DFT results

formula & symmetry & case & theory & remark & result \\
\hline
Mo(110)/w-Al$_{0.67}$Sc$_{0.33}$N(0001)/Mo(110) capacitor in short circuit & - & 8 cation planes thick, ordered alloy with zigzag chains of the rarer cation, bcc Mo strained to fit the film, abrupt single-domain model, with 2/3 N added for each outermost cation at its top interface, polarized toward the top interface & HSE06 band edges on the r2SCAN+rVV10 line-up & this method missed its lab check & electron barrier height for polarization directed away from the interface 1.40 eV; φ$_{Bn}$ at the interface where P points from the film into the electrode 1.98 eV; hole SBH at the interface on the tail side of the polarization vector 2.87 eV; φ$_{Bp}$ at the interface where P points from the film into the electrode 2.30 eV \\
reaction Al(C2H5)(Cp)* → Al(Cp)* + C2H5* on Al/Sc-terminated Al3Sc(111) & - & - & harmonic transition-state theory on r2SCAN+rVV10//rev-vdW-DF2 & the same calculation in rev-vdW-DF2 missed its lab check on barriers & 200 °C forward rate constant, log10(k/s⁻¹) 6.1; 300 °C forward rate constant, log10(k/s⁻¹) 7.2; 400 °C forward rate constant, log10(k/s⁻¹) 7.9; base-10 logarithm of the per-site reverse rate constant in s⁻¹ at 300 °C and unit coverages 5.2 \\
amorphous form of InGaZnO$_{4}$ & - & O atom (bonded to 3 In and 1 Zn; 2.80 Å from the defect) at an O vacancy holding two H (charge 0; as two H on metals; the missing O was bonded to 2 Ga and 1 Zn; nearest metals Ga at 1.7 Å, Ga at 1.9 Å, Zn at 2.0 Å, Zn at 3.8 Å and In at 3.9 Å) & HSE06 on r2SCAN geometries & such values missed their lab check; a learned potential made the glass & ¹⁷O NMR quadrupolar coupling parameter C_Q -1.82 MHz \\
corundum (Al$_{2}$O$_{3}$) & - & N$_{\mathrm{i}}$ & DD-RSH-CAM & a lower state may be missing; a further charge may be stable; this method missed its lab check & highest thermodynamically stable charge state 3 e \\
electron-induced heterolytic dissociation Pt(C$_{2}$H$_{4}$)(CO)$_{2}$ → Pt(C$_{2}$H$_{4}$)(CO)⁻ + CO⁺ in the gas phase & - & - & PBE0-D3(BJ)//ωB97X-D3(BJ) & not checked against measurements & thermochemical onset at 0 K 14.70 eV \\
cubic Pt & Fm$\bar{3}$m & lanthanum replacing platinum at the intrinsic stacking fault on the (111) plane & r2SCAN & - & Q$_{Bader}$(La), site nearest the fault plane 1.50 e; nearest-neighbour distance of La at the site closest to the fault plane 2.868 angstrom; QTAIM charge of La at a site remote from the fault 1.48 e; nearest-neighbor distance of La far from the fault 2.847 angstrom; relaxation volume far from the fault 13.1 Å^3 \\
0.5 ML O(3-fold hollow)/Mo(110)-(2×1) & - & surface Mo atom (bonded to O and 10 Mo, and to N of the adsorbate; 1.1 Å below the adsorbate-free surface's top heavy atom; one of 2 alike) beside reacted HfCp(NMe2)3 (split into C9H17HfN2 (on Mo and O) and C2H6N (on Mo)), adsorption density 0.89 nm⁻² & r2SCAN+rVV10 & other products may be lower & Mo-O bond distance 2.05 angstrom; shortest Mo–Mo bond length 2.59 angstrom; length of the longest molybdenum–molybdenum bond 3.24 angstrom; interatomic distance of the Mo-N bond (substrate to adsorbate) 2.15 angstrom \\
NO adsorbed on amorphous Si$_{3}$N$_{4}$ (NH$_{2}$: 4.3 nm⁻², NH: 4.3 nm⁻²) & - & intact molecule, surface coverage 0.86 nm^-2 & r2SCAN+rVV10 & one small patch, and a learned potential made the glass; the surface is metastable, as it has a lower form & net Bader charge of the adsorbate -0.14 e; ΔE$_{vac}$ on adsorption 0.19 eV; absolute net spin population of the adsorbate from Hirshfeld analysis 0.98 Bohr magnetons \\